{"formula": "ScPdGa2", "sg": "Cmcm", "xc": "r2SCAN", "ε″ (interband, 0.5 eV)": 40, "ε″ (interband, 0.75 eV)": 25, "ε″ (interband, 1 eV)": 29, "ε″ (interband, 1.25 eV)": 30, "ε″ (interband, 1.5 eV)": 25, "ε″ (interband, 2 eV)": 20}
{"formula": "B2 NiAl", "sg": "Pm-3m, #221", "xc": "r2SCAN", "ε″ (interband, 0.5 eV)": 4.2, "ε″ (interband, 0.75 eV)": 1.4, "ε″ (interband, 1 eV)": 1.2, "ε″ (interband, 1.25 eV)": 3.1, "ε″ (interband, 1.5 eV)": 3.7, "ε″ (interband, 2 eV)": 6.0}
{"formula": "BaPd2Ga3", "sg": "Cmcm, #63", "xc": "r2SCAN", "ε″ (interband, 0.5 eV)": 68, "ε″ (interband, 0.75 eV)": 44, "ε″ (interband, 1 eV)": 24, "ε″ (interband, 1.25 eV)": 21, "ε″ (interband, 1.5 eV)": 24, "ε″ (interband, 2 eV)": 19}
{"formula": "BaAgAuSn2", "sg": "I-4m2, #119", "xc": "r2SCAN", "ε″ (interband, 0.5 eV)": 28, "ε″ (interband, 0.75 eV)": 16, "ε″ (interband, 1 eV)": 12, "ε″ (interband, 1.25 eV)": 9.3, "ε″ (interband, 1.5 eV)": 10, "ε″ (interband, 2 eV)": 14}
{"formula": "BaSi", "sg": "Pnma, #62", "xc": "r2SCAN", "ε″ (interband, 0.5 eV)": 8.6, "ε″ (interband, 0.75 eV)": 13, "ε″ (interband, 1 eV)": 15, "ε″ (interband, 1.25 eV)": 11, "ε″ (interband, 1.5 eV)": 12, "ε″ (interband, 2 eV)": 9.4}
{"formula": "Sr3Pd4Ge2", "sg": "C2/m, #12", "xc": "r2SCAN", "ε″ (interband, 3 eV)": 7.5, "ε″ (interband, 5 eV)": 4.8}
{"formula": "NiAl6Si2", "sg": "P-62m", "xc": "r2SCAN", "ε″ (interband, 3 eV)": 28, "ε″ (interband, 5 eV)": 5.5}
{"formula": "Ca2Au4Al3Sn", "sg": "P-4m2, #115", "xc": "r2SCAN", "ε″ (interband, 3 eV)": 8.1, "ε″ (interband, 5 eV)": 5.7}
{"formula": "Au7Zn3", "sg": "C2/m", "xc": "r2SCAN", "ε″ (interband, 3 eV)": 8.3, "ε″ (interband, 5 eV)": 4.6}
{"formula": "Mo6Co7 μ phase", "xc": "r2SCAN", "ε″ (interband, 0.5 eV)": 158, "ε″ (interband, 0.75 eV)": 102, "ε″ (interband, 1 eV)": 75, "ε″ (interband, 1.25 eV)": 57, "ε″ (interband, 1.5 eV)": 44, "ε″ (interband, 2 eV)": 28}
{"formula": "Sc3AsP2", "sg": "Pnma, #62", "xc": "r2SCAN", "ε″ (interband, 3 eV)": 12, "ε″ (interband, 5 eV)": 10}
{"formula": "La2GaBi", "sg": "Cmcm", "xc": "r²SCAN+rVV10", "ε″ (interband, 0.5 eV)": 15, "ε″ (interband, 0.75 eV)": 14, "ε″ (interband, 1 eV)": 17, "ε″ (interband, 1.25 eV)": 14, "ε″ (interband, 1.5 eV)": 14, "ε″ (interband, 2 eV)": 15}
{"formula": "Sc2Mg2Ir4B", "sg": "I4/mmm, #139", "xc": "r2SCAN", "ε″ (interband, 0.5 eV)": 18, "ε″ (interband, 0.75 eV)": 19, "ε″ (interband, 1 eV)": 32, "ε″ (interband, 1.25 eV)": 39, "ε″ (interband, 1.5 eV)": 28, "ε″ (interband, 2 eV)": 21}
{"formula": "HoPt2Si", "sg": "Pnma, #62", "xc": "r2SCAN", "ε″ (interband, 0.5 eV)": 36, "ε″ (interband, 0.75 eV)": 28, "ε″ (interband, 1 eV)": 21, "ε″ (interband, 1.25 eV)": 22, "ε″ (interband, 1.5 eV)": 20, "ε″ (interband, 2 eV)": 21}
{"formula": "Y8P4Se3", "sg": "C2/m, #12", "xc": "r2SCAN", "ε″ (interband, 0.5 eV)": 36, "ε″ (interband, 0.75 eV)": 19, "ε″ (interband, 1 eV)": 17, "ε″ (interband, 1.25 eV)": 12, "ε″ (interband, 1.5 eV)": 7.5, "ε″ (interband, 2 eV)": 3.5}
{"formula": "Fe2P", "sg": "P-62m, #189", "xc": "r2SCAN", "ε″ (interband, 3 eV)": 16, "ε″ (interband, 5 eV)": 8.9}
{"formula": "LaRh2Cu3", "sg": "P6/mmm, #191", "xc": "r2SCAN", "ε″ (interband, 3 eV)": 14, "ε″ (interband, 5 eV)": 7.1}
{"formula": "AgAuSe", "sg": "P2_1, #4", "xc": "r²SCAN+rVV10", "ε″ (interband, 0.5 eV)": 4.8, "ε″ (interband, 0.75 eV)": 4.6, "ε″ (interband, 1 eV)": 4.6, "ε″ (interband, 1.25 eV)": 6.8, "ε″ (interband, 1.5 eV)": 7.6, "ε″ (interband, 2 eV)": 6.5}
{"formula": "CaNb2Al4", "sg": "I4/mmm", "xc": "r2SCAN", "ε″ (interband, 3 eV)": 15, "ε″ (interband, 5 eV)": 11}
{"formula": "LaYAu2Bi4", "sg": "P4mm, #99", "xc": "r²SCAN+rVV10", "ε″ (interband, 0.5 eV)": 80, "ε″ (interband, 0.75 eV)": 39, "ε″ (interband, 1 eV)": 24, "ε″ (interband, 1.25 eV)": 26, "ε″ (interband, 1.5 eV)": 32, "ε″ (interband, 2 eV)": 25}
{"formula": "Ca5InAl5", "sg": "P-6m2, #187", "xc": "r2SCAN", "ε″ (interband, 3 eV)": 11, "ε″ (interband, 5 eV)": 4.2}
{"formula": "CaGeP", "sg": "P4/nmm, #129", "xc": "r2SCAN", "ε″ (interband, 0.5 eV)": 0.91, "ε″ (interband, 0.75 eV)": 1.1, "ε″ (interband, 1 eV)": 1.9, "ε″ (interband, 1.25 eV)": 1.9, "ε″ (interband, 1.5 eV)": 3.6, "ε″ (interband, 2 eV)": 8.5}
{"formula": "V3Mo3Ru", "sg": "P2_1/m, #11", "xc": "r2SCAN", "ε″ (interband, 3 eV)": 27, "ε″ (interband, 5 eV)": 14}
{"formula": "Sr2ScIr4Ge3", "sg": "P-4m2, #115", "xc": "r2SCAN", "ε″ (interband, 0.5 eV)": 42, "ε″ (interband, 0.75 eV)": 28, "ε″ (interband, 1 eV)": 18, "ε″ (interband, 1.25 eV)": 21, "ε″ (interband, 1.5 eV)": 19, "ε″ (interband, 2 eV)": 14}
{"formula": "Fe5Co2", "sg": "I4/mmm, #139", "xc": "r2SCAN", "ε″ (interband, 3 eV)": 17, "ε″ (interband, 5 eV)": 5.4}
{"formula": "Y2IrSi", "sg": "Amm2, #38", "xc": "r2SCAN", "ε″ (interband, 0.5 eV)": 50, "ε″ (interband, 0.75 eV)": 40, "ε″ (interband, 1 eV)": 42, "ε″ (interband, 1.25 eV)": 32, "ε″ (interband, 1.5 eV)": 30, "ε″ (interband, 2 eV)": 18}
{"formula": "ZrMo3B2C2", "sg": "Amm2, #38", "xc": "r2SCAN", "ε″ (interband, 3 eV)": 17, "ε″ (interband, 5 eV)": 13}
{"formula": "Ti10Sb7", "sg": "P-31m, #162", "xc": "r2SCAN", "ε″ (interband, 0.5 eV)": 69, "ε″ (interband, 0.75 eV)": 53, "ε″ (interband, 1 eV)": 41, "ε″ (interband, 1.25 eV)": 31, "ε″ (interband, 1.5 eV)": 22, "ε″ (interband, 2 eV)": 15}
{"formula": "Mn3Ni9Ga3Al", "sg": "Pm-3m, #221", "xc": "r2SCAN", "ε″ (interband, 0.5 eV)": 31, "ε″ (interband, 0.75 eV)": 18, "ε″ (interband, 1 eV)": 11, "ε″ (interband, 1.25 eV)": 8.6, "ε″ (interband, 1.5 eV)": 13, "ε″ (interband, 2 eV)": 16}
{"formula": "ordered Sr0.5Ca0.5Ga", "sg": "Cmcm, #63", "xc": "r2SCAN", "ε″ (interband, 3 eV)": 6.5, "ε″ (interband, 5 eV)": 4.5}
{"formula": "YBi2TaO8", "sg": "Cmmm", "xc": "r2SCAN", "ε″ (interband, 0.5 eV)": 15, "ε″ (interband, 0.75 eV)": 5.8, "ε″ (interband, 1 eV)": 1.4, "ε″ (interband, 1.25 eV)": 0.39, "ε″ (interband, 1.5 eV)": 0.08, "ε″ (interband, 2 eV)": 0.17}
{"formula": "LaRhGa2", "sg": "Cmmm, #65", "xc": "r2SCAN", "ε″ (interband, 3 eV)": 9.6, "ε″ (interband, 5 eV)": 8.1}